DFT results

## H-terminated Si(001)-(2×1) slab with both in-plane lattice constants changed by −3.0%, neutral Al atom on Si's site, 2.22 nm² cell
r²SCAN+rVV10 results
mean length of the Al atom's bonds to the host (in the top atomic layer): 2.51 Å
mean length of the Al atom's bonds to the host (in the second atomic layer): 2.43 Å
mean length of the Al atom's bonds to the host (in the third atomic layer (between the dimer rows)): 2.42 Å
mean length of the Al atom's bonds to the host (in the third atomic layer (under a dimer row)): 2.41 Å
mean length of the Al atom's bonds to the host (in the fourth atomic layer (between the dimer rows)): 2.42 Å
mean length of the Al atom's bonds to the host (in the fourth atomic layer (under a dimer row)): 2.38 Å